Computed values

According to r2SCAN+D3(BJ), C28H24N2O4S4 (#2) (at a pressure of 1.5 GPa) (remark: doubtful: two programs disagree under rVV10) has a change in volume of -8.106 %.

At the r2SCAN+rVV10 level, 2H-tungsten ditelluride (at a pressure of 4 GPa) shows a change in volume of -7.709 %.

According to GGA-PBEsol, FeCo2PtN (P4/mmm) (at 6 GPa) has a change in volume of -2.183 %.

At the r2SCAN+rVV10 level, ReMoTe4 (#187) (at a pressure of 6 GPa) shows a change in volume of -11.40 %.

According to r²SCAN, SnMnSr (#129) (at a pressure of 1 GPa) has a change in volume of -2.285 %.

At the r²SCAN level, Ti2VSi3C6 (#156) (at a pressure of 2 GPa) shows a change in volume of -0.982 %.

According to r2SCAN+D3(BJ), C3H20Cl2N2O5Pt (#2) (at a pressure of 0.5 GPa) has a change in volume of -3.084 %.

At the HSE06+D3 level, C5H5NO (#92) (at a pressure of 2 GPa) shows a change in volume of -10.89 %.

At the r²SCAN level, W7Nb (#123) (at a pressure of 12 GPa) shows a change in volume of -3.655 %.

According to r²SCAN, Cu4Pt3 (#160) (at a pressure of 6 GPa) has a change in volume of -2.673 %.

At the GGA-PBEsol level, NiPtFe2N (#123) (at a pressure of 10 GPa) shows a change in volume of -3.680 %.

At the r²SCAN level, tetragonal CuSrO2 (at a pressure of 8 GPa) shows a change in volume of -5.807 %.

At the r²SCAN level, Zn2Hg4S3Te3 (#156) (at a pressure of 3 GPa) shows a change in volume of -5.093 %.

At the HSE level, zinc sulfide (#186) (at a pressure of 2.5 GPa) shows a change in volume of -2.916 %.

According to r²SCAN, AgMn2Hf3 (#123) (at a pressure of 15 GPa) has a change in volume of -8.175 %.

According to r²SCAN, AlIrO4 (#109) (at a pressure of 2.5 GPa) has a change in volume of -0.945 %.

At the r²SCAN level, Zr2WTi2C5 (R-3m) (at 16 GPa) shows a change in volume of -5.217 %.

At the r²SCAN level, stannite-type copper zinc germanium selenide (at a pressure of 1 GPa) shows a change in volume of -1.391 %.

According to HSE06+D3, α-krypton difluoride (at a pressure of 1 GPa) has a change in volume of -8.160 %.

According to r²SCAN, TaMoNiAl9 (R3) (at 10 GPa) has a change in volume of -6.341 %.

At the r²SCAN level, Cu7S5SeTe (R3m) (at 6 GPa) shows a change in volume of -6.219 %.

According to GGA-PBEsol, Pd2Pt2Co (#139) (at a pressure of 5 GPa) has a change in volume of -1.982 %.

According to r2SCAN+D3(BJ), C20H20F6O4PS12 (#2) (at a pressure of 1 GPa) has a change in volume of -5.878 %.

According to r²SCAN, HfTaO4 (P4/nmm) (at 5 GPa) has a change in volume of -1.648 %.